Relaxed structures from a DFT study of Al on Si's site next to As on Si's site in SiO2 (P3221)

They can include metastable forms and reference structures, such as a clean host or a free molecule. Learned potentials proposed many of the starting structures, and made any amorphous part.

A periodic cell (AlAsO96Si46, charge +1, net moment 1 μB), relaxed in HSE06:
144
Lattice="-12.4556 4.3147 0 -2.4911 -12.9442 0 7.4733 4.3147 10.9336" pbc="T T T"
Si -8.651 -6.379 0.001
As -13.688 -6.271 0.018
Si -3.714 -6.334 0.001
Si -11.15 -2.04 0.013
Si -8.639 2.255 0.035
O -4.694 -10.408 0.638
O -7.25 -6.126 0.738
O -2.274 -6.124 0.688
O -12.173 -5.998 0.666
O -9.732 -1.776 0.725
O -4.744 -1.813 0.706
O -12.194 2.511 0.68
O -7.187 2.456 0.702
O -9.753 -6.846 1.092
O -4.758 -6.85 1.114
O -12.231 -2.508 1.115
O -7.24 -2.528 1.105
O -2.242 -2.515 1.13
O -4.679 1.794 1.13
O -9.7 1.771 1.159
O -2.225 -11.131 1.251
Si -11.135 -6.57 1.844
Si -6.171 -6.59 1.844
Si -1.204 -6.571 1.812
Si -8.653 -2.256 1.825
Si -3.675 -2.264 1.826
Si -11.145 2.035 1.817
Si -6.123 2.009 1.819
Si -3.746 -10.838 1.856
O -1.67 -7.958 2.497
O -11.731 -7.908 2.478
O -9.151 -3.624 2.516
O 0.802 -3.642 2.506
O -6.592 0.641 2.527
O -1.717 0.73 2.515
O -6.651 -7.954 2.552
O -4.152 -3.621 2.553
O -3.601 -9.678 2.944
O -11.028 -5.406 2.937
O -6.022 -5.428 2.949
O -1.081 -5.425 2.941
O -3.549 -1.101 2.944
O 1.411 -1.118 2.937
O -6.021 3.164 2.935
O -8.496 -1.121 2.961
Si -7.614 -8.654 3.643
Si -2.608 -8.606 3.641
Si -10.072 -4.307 3.646
Si -0.124 -4.327 3.633
Si -7.554 -0.009 3.644
Si -2.623 0.009 3.645
Si -10.111 4.304 3.637
Si -5.098 -4.32 3.656
O -8.627 -7.573 4.279
O -3.518 -7.478 4.323
O -6.057 -3.218 4.346
O -1.044 -3.208 4.343
O -8.487 1.106 4.335
O -10.995 -3.209 4.37
O -3.551 1.097 4.38
O 1.416 1.083 4.363
O -1.686 -9.336 4.739
O -9.142 -5.032 4.738
O -1.634 -0.669 4.723
O -9.128 3.621 4.716
O -4.189 -4.988 4.81
O 0.812 -5.013 4.752
O -6.628 -0.689 4.787
O -4.206 3.619 4.791
Si -8.69 -6.423 5.411
Si -1.125 -2.022 5.424
Si -8.639 2.267 5.443
Si -3.687 -6.368 5.479
Si 1.296 -6.365 5.479
Si -6.208 -2.079 5.464
Si -3.693 2.264 5.491
Si 1.291 2.254 5.469
O -7.225 -6.242 6.033
O 0.289 -1.77 6.139
O -2.274 -6.091 6.195
O -4.775 -1.878 6.218
O -9.753 -1.762 6.22
O -7.221 2.535 6.161
O -2.269 2.539 6.188
O 2.717 2.517 6.166
O -4.748 -6.9 6.566
O 0.218 -6.838 6.578
O -7.265 -2.517 6.59
O 2.757 -2.509 6.572
O -2.2 -2.439 6.569
O -4.746 1.774 6.614
O 0.221 1.808 6.586
O -7.246 6.098 6.562
Si -6.206 -6.649 7.214
Si -1.197 -6.569 7.296
Si -8.682 -2.266 7.31
Si -3.606 -2.179 7.256
Si 1.333 -2.245 7.278
Si 3.792 2.047 7.277
Si -6.178 2.059 7.291
Si -1.195 2.078 7.3
O -4.085 -3.635 7.94
O -4.201 4.942 7.944
O 3.307 -7.953 7.993
O -1.678 -7.928 8.008
O 0.826 -3.608 7.973
O -6.685 0.679 7.981
O -1.686 0.702 7.992
O 3.311 0.683 7.984
O -6.156 -5.452 8.271
O -1.052 -5.4 8.4
O -3.534 -1.11 8.442
O 1.446 -1.102 8.408
O -6.066 3.176 8.444
O -1.055 3.216 8.43
O 3.931 3.194 8.403
O 3.943 -5.457 8.473
Si 2.376 -8.653 9.11
Si -0.1 -4.306 9.095
Si -2.583 0.022 9.138
Si 2.364 0.023 9.109
Si -7.671 0.071 9.086
Si -5.111 4.296 9.106
Si -0.124 4.331 9.13
Al -5.207 -4.388 9.163
O -6.194 -3.049 9.724
O 1.445 -7.537 9.805
O -1.042 -3.206 9.807
O 3.85 -3.137 9.758
O -3.543 1.094 9.847
O 1.419 1.139 9.782
O -6.039 5.405 9.814
O -1.069 5.44 9.817
O 0.836 -5.007 10.208
O -1.655 -0.693 10.238
O -4.157 3.624 10.22
O 5.809 3.615 10.231
O 3.275 -0.641 10.268
O 0.814 3.649 10.254
O -4.159 -4.979 10.354
O -6.735 -0.483 10.357
Si 1.322 -6.372 10.906
Si 6.294 2.245 10.932
Si 1.301 2.27 10.929

A periodic cell (AlAsO96Si46), relaxed in HSE06:
144
Lattice="-12.4556 4.3147 0 -2.4911 -12.9442 0 7.4733 4.3147 10.9336" pbc="T T T"
Si -6.145 -10.681 0.014
Si -8.61 -6.39 0.037
Si -11.175 -2.108 0.013
Si -8.644 2.224 0.006
Al -13.605 -6.218 0.064
O -11.999 -6.103 0.643
O -4.735 -10.423 0.726
O -7.154 -6.102 0.667
O -2.244 -6.117 0.655
O -9.751 -1.817 0.71
O -4.762 -1.799 0.709
O -12.233 2.525 0.684
O -7.238 2.496 0.712
O -4.698 -6.836 1.148
O -12.231 -2.565 1.138
O -7.252 -2.514 1.107
O -2.27 -2.518 1.109
O -9.757 1.796 1.07
O -4.741 1.796 1.116
O -2.233 -11.13 1.25
O -9.579 -6.873 1.228
Si -11.063 -6.586 1.823
Si -6.134 -6.575 1.824
Si -1.216 -6.596 1.802
Si -8.671 -2.259 1.823
Si -3.692 -2.263 1.825
Si -11.174 2.061 1.806
Si -6.153 2.053 1.832
Si -3.667 -10.886 1.86
O -11.606 -7.952 2.508
O -6.649 -7.932 2.522
O -1.731 -7.941 2.522
O -9.131 -3.62 2.544
O -4.168 -3.629 2.536
O 0.811 -3.627 2.497
O -6.645 0.692 2.536
O -1.727 0.694 2.537
O -1.072 -5.424 2.91
O -8.535 -1.087 2.924
O 1.437 -1.1 2.912
O -6.031 3.217 2.937
O -3.63 -9.729 3.004
O -10.951 -5.473 2.999
O -6.029 -5.427 2.957
O -3.566 -1.123 2.957
Si -7.577 -8.629 3.641
Si -0.116 -4.336 3.613
Si -7.596 0.005 3.644
Si -10.085 4.333 3.608
Si -2.646 -8.64 3.653
Si -10.044 -4.334 3.667
Si -5.1 -4.316 3.657
Si -2.629 -0.011 3.653
O -1.033 -3.225 4.335
O -8.532 1.114 4.34
O 1.426 1.113 4.316
O -8.508 -7.533 4.367
O -3.553 -7.515 4.374
O -11 -3.246 4.373
O -6.039 -3.215 4.369
O -3.576 1.065 4.389
O 0.826 -5.036 4.717
O -9.182 3.633 4.747
O -1.693 -9.32 4.768
O -9.075 -4.99 4.784
O -4.172 -4.997 4.792
O -6.668 -0.696 4.762
O -1.674 -0.707 4.756
O -4.147 3.613 4.751
Si -1.163 -2.065 5.444
Si -8.671 2.282 5.447
Si -8.652 -6.376 5.476
Si -3.66 -6.359 5.479
Si 1.319 -6.379 5.457
Si -6.188 -2.052 5.476
Si -3.692 2.247 5.476
Si 1.284 2.248 5.45
O -7.239 2.591 6.115
O -7.223 -6.147 6.203
O -2.241 -6.087 6.185
O -9.717 -1.779 6.159
O -4.758 -1.795 6.189
O 0.242 -1.797 6.175
O -2.277 2.498 6.202
O 2.704 2.5 6.171
O -4.71 -6.827 6.626
O 0.251 -6.819 6.584
O -7.237 -2.506 6.61
O -2.246 -2.542 6.551
O 2.736 -2.507 6.578
O -4.775 1.815 6.588
O 0.216 1.765 6.564
O -7.245 6.126 6.582
Si -6.159 -6.664 7.28
Si -1.167 -6.562 7.293
Si -8.67 -2.225 7.306
Si -3.651 -2.248 7.252
Si 1.319 -2.246 7.295
Si -1.192 2.028 7.298
Si -6.217 2.079 7.253
Si 3.783 2.067 7.285
O -4.102 -3.72 7.883
O -6.762 0.719 7.894
O -1.661 -7.931 7.987
O 3.304 -7.918 7.991
O 0.827 -3.607 8.003
O -1.676 0.67 8.022
O 3.327 0.707 8.019
O -4.145 4.941 8.008
O -1.038 -5.413 8.418
O 3.886 -5.387 8.418
O -3.512 -1.174 8.432
O 1.448 -1.082 8.404
O -6.083 3.212 8.397
O -1.035 3.201 8.402
O 3.908 3.243 8.382
O -6.066 -5.519 8.472
Si 2.366 -8.616 9.1
As -5.111 -4.295 9.102
Si -0.093 -4.311 9.124
Si -2.596 -0.041 9.146
Si 2.367 0.028 9.124
Si -7.642 0.074 9.097
Si -5.121 4.273 9.122
Si -0.108 4.317 9.095
O -6.109 -3.151 9.686
O 3.835 -3.102 9.717
O 1.438 -7.523 9.826
O -1.045 -3.223 9.836
O -3.553 1.055 9.828
O 1.411 1.15 9.782
O -6.03 5.406 9.811
O -1.061 5.448 9.767
O 0.839 -5.005 10.237
O -6.695 -0.489 10.227
O -4.199 3.565 10.234
O 5.791 3.604 10.197
O -4.092 -4.954 10.264
O -1.663 -0.722 10.267
O 3.264 -0.629 10.293
O 0.8 3.657 10.252
Si 3.78 -2.028 10.915
Si 1.288 2.275 10.93
Si 6.268 2.252 10.921

A periodic cell (AlAsO96Si46, charge -2), relaxed in HSE06:
144
Lattice="-12.4556 4.3147 0 -2.4911 -12.9442 0 7.4733 4.3147 10.9336" pbc="T T T"
Si -8.618 -6.369 0.029
Si -3.691 -6.382 0.003
Si -11.19 -2.108 0.015
Si -1.252 -2.031 0.003
O -4.66 -10.99 0.08
Al -13.677 -6.266 0.05
O -2.254 -6.182 0.697
O -7.178 -6.065 0.694
O -12.068 -6.028 0.677
O -4.778 -1.826 0.749
O -7.245 2.492 0.719
O -12.273 2.558 0.682
O -9.781 -1.829 0.751
O -4.72 1.773 1.043
O -4.72 -6.86 1.148
O -12.243 -2.611 1.124
O -7.277 -2.545 1.065
O -2.28 -2.529 1.148
O -9.771 1.844 1.1
O -9.621 -6.85 1.185
O -2.297 -10.957 1.341
As -3.883 -10.529 1.845
Si -1.212 -6.659 1.838
Si -11.105 -6.555 1.797
Si -6.144 -6.568 1.825
Si -8.669 -2.267 1.83
Si -6.12 2.032 1.781
Si -11.198 2.119 1.797
Si -3.694 -2.256 1.869
O -11.61 -7.937 2.485
O -6.643 -7.937 2.496
O 0.789 -3.574 2.501
O -6.598 0.679 2.527
O -1.782 0.735 2.457
O -1.708 -7.983 2.594
O -9.097 -3.615 2.599
O -4.165 -3.627 2.582
O -1.045 -5.436 2.894
O -8.506 -1.072 2.901
O 1.391 -1.041 2.909
O -5.979 3.181 2.908
O -10.93 -5.469 2.997
O -6.029 -5.426 2.961
O -3.577 -1.111 2.988
Si -7.551 -8.65 3.614
Si -0.12 -4.325 3.602
Si -7.569 0.018 3.632
Si -2.603 0.036 3.614
Si -10.114 4.39 3.587
O -3.229 -10.017 3.674
Si -10.036 -4.348 3.696
Si -5.113 -4.318 3.687
Si -2.451 -8.67 3.883
O -8.488 -7.543 4.314
O -8.499 1.142 4.316
O 1.454 1.206 4.294
O -3.424 -7.489 4.441
O -10.993 -3.254 4.387
O -6.068 -3.215 4.37
O -1.046 -3.244 4.355
O -3.557 1.064 4.423
O 0.842 -5.035 4.686
O -1.645 -0.7 4.706
O -9.215 3.65 4.714
O -4.116 3.623 4.733
O -9.101 -5.033 4.827
O -4.213 -5.007 4.829
O -6.69 -0.702 4.773
O -1.305 -9.074 4.985
Si -1.2 -2.054 5.438
Si -8.689 2.311 5.418
Si -8.609 -6.427 5.47
Si -3.66 -6.351 5.53
Si 1.302 -6.374 5.456
Si -6.213 -2.062 5.496
Si -3.682 2.261 5.482
Si 1.361 2.326 5.451
O -7.28 2.645 6.123
O -7.182 -6.177 6.17
O -2.259 -6.003 6.237
O -9.74 -1.775 6.158
O -4.796 -1.789 6.203
O 0.203 -1.788 6.192
O 2.805 2.315 6.168
O -2.319 2.52 6.284
O -2.296 -2.519 6.524
O 2.703 -2.499 6.529
O 0.238 1.876 6.534
O -4.709 -6.876 6.64
O 0.222 -6.78 6.579
O -7.289 -2.538 6.594
O -4.817 1.856 6.554
O -7.151 5.975 6.579
Si -6.239 2.127 7.247
Si -6.138 -6.6 7.329
Si -1.189 -6.536 7.312
Si -3.694 -2.262 7.285
Si 1.3 -2.252 7.28
Si -8.703 -2.231 7.316
Si 3.874 1.912 7.276
Si -1.162 2.066 7.298
O -6.784 0.77 7.883
O -1.695 -7.9 8.002
O 3.218 -7.887 8.025
O -4.157 -3.623 7.992
O 0.827 -3.622 7.976
O 3.412 0.567 8.035
O -1.582 0.685 8.025
O -4.15 4.994 8.056
O 3.979 3.1 8.332
O -6.016 -5.43 8.411
O -1.068 -5.387 8.429
O 3.879 -5.343 8.359
O -3.493 -1.086 8.368
O 1.456 -1.115 8.42
O -6.081 3.25 8.397
O -1.024 3.206 8.434
Si 2.256 -8.644 9.082
Si -5.128 -4.273 9.131
Si -0.083 -4.319 9.116
Si -2.564 -0.007 9.11
Si 2.398 -0.021 9.139
Si -7.639 0.074 9.08
Si -5.128 4.311 9.143
Si -0.108 4.33 9.127
O 1.034 -7.699 9.579
O 3.827 -3.111 9.718
O -6.077 -3.22 9.797
O -0.987 -3.202 9.842
O -3.507 1.107 9.792
O 1.465 1.139 9.766
O -6.063 5.415 9.844
O -1.067 5.4 9.849
O 0.841 -5.081 10.174
O -4.132 -5.002 10.196
O -1.657 -0.704 10.247
O -6.682 -0.492 10.184
O 0.832 3.637 10.244
O 5.652 3.591 10.215
O 3.261 -0.658 10.341
O -4.231 3.574 10.265
Si 1.275 -6.554 10.724
Si 1.3 2.256 10.923
Si -1.198 6.594 10.932

A periodic cell (AlAsO96Si46, charge +1, net moment 1 μB), relaxed in DD-r2SCAN (41.7% exact exchange):
144
Lattice="-12.2604 4.2471 0 -2.4521 -12.7414 0 7.3562 4.2471 10.7833" pbc="T T T"
Si -8.506 -6.252 0
Si -3.64 -6.215 0.002
As -13.459 -6.15 0.015
Si -10.97 -1.987 0.016
Si -6.062 -1.991 0.001
Si -8.491 2.251 0.037
O -4.586 -10.237 0.604
O -2.193 -6.02 0.648
O -11.949 -5.91 0.634
O -11.954 2.476 0.631
O -7.088 -6.027 0.684
O -9.536 -1.753 0.674
O -4.622 -1.784 0.664
O -7.029 2.429 0.657
O -9.557 -6.737 1.114
O -4.637 -6.746 1.133
O -11.997 -2.473 1.143
O -7.08 -2.486 1.133
O -2.157 -2.48 1.146
O -2.157 -10.938 1.249
O -9.499 1.747 1.185
O -4.565 1.761 1.153
Si -3.678 -10.688 1.829
Si -10.952 -6.488 1.823
Si -6.062 -6.508 1.816
Si -1.176 -6.486 1.794
Si -3.599 -2.252 1.802
Si -8.509 -2.242 1.801
Si -10.955 1.985 1.791
Si -6.019 1.957 1.796
O -1.675 -7.869 2.435
O -11.566 -7.822 2.416
O -9.03 -3.608 2.448
O 0.768 -3.621 2.435
O -1.702 0.676 2.443
O -6.575 -7.868 2.476
O -4.101 -3.607 2.487
O -6.52 0.591 2.456
O -3.571 -9.568 2.945
O -10.883 -5.357 2.935
O -5.953 -5.38 2.942
O -1.089 -5.374 2.941
O -3.51 -1.123 2.941
O 1.358 -1.132 2.931
O -5.955 3.073 2.937
O -8.403 -1.137 2.955
Si -7.525 -8.516 3.593
Si -2.603 -8.467 3.598
Si -0.146 -4.254 3.585
Si -9.943 -4.237 3.599
Si -5.047 -4.25 3.607
Si -7.475 -0.005 3.592
Si -2.604 0.013 3.594
Si -9.985 4.242 3.591
O -8.519 -7.412 4.184
O -3.506 -7.321 4.23
O -5.99 -3.122 4.245
O -1.052 -3.112 4.246
O -8.391 1.133 4.237
O -10.853 -3.115 4.272
O -3.519 1.127 4.278
O 1.36 1.115 4.264
O -1.689 -9.139 4.723
O -9.023 -4.909 4.716
O 0.778 -4.886 4.727
O -1.634 -0.611 4.704
O -9.019 3.61 4.697
O -4.158 -4.867 4.79
O -6.563 -0.634 4.757
O -4.162 3.61 4.759
Si -8.543 -6.301 5.339
Si -1.091 -1.963 5.35
Si -3.629 -6.246 5.409
Si 1.289 -6.238 5.405
Si -6.101 -2.018 5.386
Si 1.279 2.247 5.397
Si -8.496 2.257 5.371
Si -3.624 2.257 5.413
O -7.07 -6.148 5.916
O 0.334 -1.738 6.02
O -7.064 2.5 6.038
O 2.718 2.482 6.046
O -2.197 -5.996 6.07
O -4.654 -1.834 6.08
O -9.549 -1.733 6.093
O -2.189 2.506 6.066
O -4.636 -6.784 6.526
O 0.26 -6.724 6.529
O -7.097 -2.481 6.542
O 2.761 -2.472 6.526
O -2.115 -2.401 6.519
O 0.261 1.778 6.538
O -7.089 5.997 6.508
O -4.629 1.747 6.555
Si -6.11 -6.577 7.124
Si -3.533 -2.133 7.14
Si -1.171 -6.486 7.196
Si -8.53 -2.25 7.21
Si 1.324 -2.232 7.182
Si -6.071 2.005 7.188
Si -1.168 2.028 7.202
Si 3.742 1.994 7.178
O 3.233 -7.865 7.85
O -4.042 -3.625 7.786
O 0.789 -3.593 7.829
O -6.602 0.627 7.828
O 3.231 0.633 7.84
O -1.691 0.654 7.846
O -4.163 4.794 7.784
O -1.679 -7.842 7.864
O -6.121 -5.432 8.213
O -1.072 -5.346 8.318
O 1.393 -1.123 8.333
O 3.844 3.106 8.326
O 3.854 -5.402 8.388
O -3.503 -1.133 8.365
O -6.004 3.08 8.368
O -1.068 3.128 8.356
Si 2.313 -8.515 8.987
Si -0.131 -4.236 8.971
Si -2.574 0.026 9.015
Si 2.299 0.022 8.987
Si -7.571 0.068 8.956
Si -5.061 4.223 8.976
Si -0.15 4.265 9.01
Al -5.193 -4.354 9.07
O 1.397 -7.378 9.637
O -1.059 -3.11 9.63
O 3.776 -3.056 9.598
O -6.107 -2.968 9.569
O 1.371 1.154 9.623
O -5.968 5.361 9.634
O -3.526 1.114 9.675
O -1.076 5.39 9.659
O 0.791 -4.887 10.108
O -1.654 -0.634 10.137
O -4.123 3.608 10.119
O 0.784 3.629 10.147
O 5.699 3.601 10.128
O -4.098 -4.859 10.233
O 3.205 -0.596 10.157
O -6.635 -0.449 10.223
Si 1.307 -6.248 10.761
Si 6.211 2.231 10.776

A periodic cell (AlAsO96Si46), relaxed in DD-r2SCAN (41.7% exact exchange):
144
Lattice="-12.2604 4.2471 0 -2.4521 -12.7414 0 7.3562 4.2471 10.7833" pbc="T T T"
Si -6.032 -10.495 0.017
Si -8.466 -6.272 0.039
Si -10.985 -2.051 0.012
Si -6.07 -1.986 0
Si -8.49 2.213 0.01
Al -13.38 -6.105 0.065
O -11.77 -6.008 0.601
O -7.004 -6.013 0.631
O -2.168 -6.016 0.614
O -11.983 2.481 0.635
O -4.608 -10.265 0.681
O -9.549 -1.786 0.664
O -4.634 -1.766 0.663
O -7.07 2.472 0.663
O -7.086 -2.475 1.134
O -2.18 -2.476 1.136
O -9.544 1.765 1.108
O -4.617 1.762 1.141
O -9.392 -6.771 1.241
O -4.583 -6.734 1.16
O -11.996 -2.52 1.156
O -2.148 -10.969 1.272
Si -3.591 -10.745 1.836
Si -10.882 -6.506 1.796
Si -6.025 -6.499 1.8
Si -1.186 -6.513 1.777
Si -8.52 -2.249 1.799
Si -3.617 -2.249 1.801
Si -10.978 2.004 1.786
Si -6.042 2 1.807
O -11.448 -7.868 2.438
O -11.479 0.632 2.428
O -6.558 -7.854 2.457
O -1.72 -7.857 2.452
O -9.009 -3.611 2.469
O -4.121 -3.613 2.464
O -6.572 0.642 2.457
O -1.713 0.636 2.469
O -1.082 -5.376 2.907
O -8.427 -1.116 2.927
O 1.389 -1.123 2.915
O -5.956 3.124 2.938
O -3.591 -9.619 2.994
O -10.811 -5.423 2.987
O -5.956 -5.383 2.95
O -3.534 -1.144 2.955
Si -7.481 -8.494 3.595
Si -2.627 -8.506 3.602
Si -9.919 -4.266 3.612
Si -0.142 -4.266 3.565
Si -5.044 -4.25 3.605
Si -7.503 0.004 3.593
Si -2.614 -0.009 3.606
Si -9.951 4.264 3.562
O -1.044 -3.126 4.23
O -8.423 1.132 4.246
O 1.382 1.131 4.232
O -8.4 -7.373 4.267
O -3.522 -7.361 4.275
O -10.855 -3.149 4.267
O -5.969 -3.129 4.269
O -3.547 1.096 4.284
O -1.685 -9.135 4.738
O 0.784 -4.911 4.698
O -1.679 -0.652 4.741
O -6.577 -0.642 4.728
O -9.052 3.617 4.718
O -4.106 3.603 4.736
O -8.968 -4.871 4.754
O -4.125 -4.879 4.76
Si -8.505 -6.253 5.4
Si 1.31 -6.255 5.381
Si -3.59 -6.239 5.401
Si -6.074 -1.999 5.397
Si -1.135 -2.011 5.371
Si -3.621 2.234 5.404
Si 1.283 2.238 5.38
Si -8.52 2.267 5.374
O -9.518 -1.75 6.038
O -7.077 2.543 6.001
O -7.064 -6.041 6.077
O -2.16 -5.993 6.064
O -4.633 -1.77 6.064
O 0.285 -1.769 6.053
O -2.191 2.455 6.079
O 2.715 2.471 6.05
O 0.296 -6.72 6.531
O -2.162 -2.516 6.499
O 2.74 -2.467 6.525
O 0.266 1.742 6.519
O -4.651 1.777 6.539
O -7.081 6.023 6.532
O -4.593 -6.723 6.565
O -7.077 -2.468 6.551
Si -6.049 -6.574 7.175
Si -1.135 -6.485 7.193
Si -8.52 -2.212 7.204
Si -3.577 -2.237 7.155
Si 1.31 -2.233 7.196
Si -6.103 2.019 7.158
Si -1.157 1.976 7.202
Si 3.74 2.01 7.188
O -1.656 -7.85 7.842
O 3.235 -7.835 7.844
O -4.066 -3.688 7.76
O -6.672 0.664 7.758
O 0.793 -3.593 7.859
O -1.663 0.619 7.883
O 3.249 0.652 7.869
O -4.106 4.833 7.862
O -1.044 -5.371 8.339
O 3.803 -5.341 8.337
O -3.477 -1.189 8.345
O 1.394 -1.104 8.327
O -6.009 3.121 8.318
O -1.049 3.117 8.326
O 3.83 3.147 8.311
O -5.985 -5.458 8.377
Si 2.31 -8.482 8.978
As -5.06 -4.227 8.98
Si -0.116 -4.247 9.001
Si -2.578 -0.041 9.023
Si 2.304 0.024 8.999
Si -7.546 0.07 8.975
Si -5.065 4.208 8.997
Si -0.131 4.249 8.974
O -6.037 -3.072 9.529
O 3.753 -3.022 9.554
O 1.369 1.165 9.62
O -5.961 5.359 9.643
O -1.063 5.4 9.606
O 1.394 -7.366 9.655
O -1.056 -3.139 9.668
O -3.52 1.075 9.66
O 0.807 -4.887 10.137
O -6.613 -0.445 10.123
O -4.146 3.554 10.127
O 0.77 3.636 10.144
O 5.69 3.592 10.099
O -4.067 -4.848 10.156
O -1.654 -0.673 10.163
O 3.197 -0.585 10.179
Si 3.734 -1.978 10.764
Si 6.19 2.24 10.775

A periodic cell (AlAsO96Si46, charge -2), relaxed in DD-r2SCAN (41.7% exact exchange):
144
Lattice="-12.2604 4.2471 0 -2.4521 -12.7414 0 7.3562 4.2471 10.7833" pbc="T T T"
Si -8.479 -6.256 0.021
Al -13.466 -6.144 0.041
Si -11.001 -2.061 0.006
Si -1.208 -1.984 -0.001
O -4.552 -10.794 0.053
O -2.182 -6.078 0.64
O -7.033 -5.978 0.65
O -11.854 -5.931 0.634
O -12.022 2.514 0.632
O -9.579 -1.811 0.696
O -4.643 -1.795 0.691
O -7.079 2.47 0.667
O -4.61 -6.748 1.15
O -12.013 -2.572 1.131
O -7.106 -2.512 1.085
O -4.597 1.748 1.066
O -9.559 1.815 1.127
O -9.445 -6.753 1.185
O -2.185 -2.491 1.167
O -2.247 -10.784 1.338
As -3.823 -10.356 1.809
Si -1.189 -6.576 1.799
Si -10.931 -6.479 1.763
Si -6.04 -6.487 1.795
Si -8.516 -2.265 1.799
Si -3.612 -2.234 1.837
Si -6.01 1.984 1.757
Si -11.002 2.058 1.773
O -11.46 -7.858 2.404
O -6.564 -7.847 2.432
O 0.767 -3.568 2.425
O -6.525 0.63 2.447
O -1.779 0.731 2.384
O -1.714 -7.895 2.517
O -8.973 -3.616 2.516
O -4.112 -3.596 2.515
O -5.954 -5.374 2.944
O -1.057 -5.388 2.88
O -8.396 -1.106 2.896
O 1.345 -1.071 2.911
O -5.908 3.092 2.911
O -10.789 -5.431 2.983
O -3.529 -1.108 2.962
Si -0.146 -4.258 3.544
Si -9.975 4.313 3.537
O -3.201 -9.891 3.639
Si -7.462 -8.509 3.571
Si -9.909 -4.288 3.635
Si -5.052 -4.25 3.63
Si -7.476 0.011 3.575
Si -2.581 0.058 3.555
Si -2.445 -8.54 3.816
O -8.389 -7.384 4.224
O -1.057 -3.144 4.236
O -8.394 1.148 4.22
O 1.426 1.213 4.218
O -3.412 -7.357 4.342
O -10.851 -3.164 4.268
O -5.997 -3.135 4.274
O -3.526 1.103 4.321
O 0.794 -4.916 4.661
O -6.598 -0.653 4.733
O -1.635 -0.634 4.665
O -9.071 3.626 4.676
O -4.081 3.619 4.718
O -8.99 -4.915 4.794
O -4.158 -4.896 4.785
O -1.307 -8.901 4.919
Si -1.167 -1.992 5.347
Si -8.534 2.288 5.341
Si -8.464 -6.3 5.396
Si 1.292 -6.259 5.37
Si -3.589 -6.238 5.446
Si -6.103 -2.011 5.415
Si -3.61 2.256 5.413
Si 1.363 2.314 5.375
O -7.023 -6.07 6.044
O -9.538 -1.758 6.02
O 2.82 2.314 6.038
O -7.111 2.593 5.999
O -2.168 -5.926 6.097
O -4.672 -1.764 6.072
O 0.25 -1.757 6.054
O -2.234 2.494 6.17
O 0.274 -6.692 6.523
O -7.128 -2.5 6.536
O -2.209 -2.481 6.458
O 2.709 -2.459 6.475
O -4.688 1.816 6.511
O 0.289 1.856 6.485
O -6.989 5.891 6.536
O -4.588 -6.76 6.585
Si -6.126 2.063 7.147
Si -6.031 -6.517 7.224
Si -1.152 -6.469 7.203
Si -3.62 -2.255 7.176
Si -8.558 -2.221 7.207
Si 1.29 -2.238 7.172
Si 3.823 1.866 7.175
Si -1.125 2.014 7.203
O -6.699 0.709 7.735
O -4.114 -3.614 7.837
O 0.786 -3.607 7.818
O -1.686 -7.826 7.852
O 3.139 -7.805 7.872
O 3.318 0.515 7.865
O -1.574 0.629 7.874
O -4.109 4.872 7.895
O -5.952 -5.386 8.335
O -1.075 -5.351 8.339
O 3.782 -5.292 8.266
O -3.459 -1.117 8.286
O 1.395 -1.136 8.334
O 3.879 3.003 8.274
O -6.013 3.152 8.317
O -1.027 3.111 8.369
Si -7.556 0.074 8.947
Si 2.198 -8.518 8.96
Si -0.109 -4.256 8.98
Si -5.078 -4.204 8.998
Si -2.547 -0.013 8.979
Si 2.329 -0.021 9
Si -5.068 4.236 9.009
Si -0.126 4.262 9.005
O 1.008 -7.549 9.441
O 3.735 -3.021 9.539
O -6.013 -3.121 9.608
O -3.479 1.118 9.614
O 1.421 1.159 9.59
O -1.001 -3.121 9.662
O -5.986 5.357 9.672
O -1.067 5.362 9.675
O 0.813 -4.967 10.059
O -4.097 -4.875 10.095
O -1.649 -0.655 10.138
O -6.616 -0.436 10.077
O -4.172 3.553 10.148
O 0.804 3.623 10.143
O 5.556 3.562 10.101
O 3.193 -0.606 10.212
Si 1.272 -6.426 10.582
Si 3.73 -2.01 10.772
Si 1.301 2.241 10.768
Si -1.162 6.521 10.781
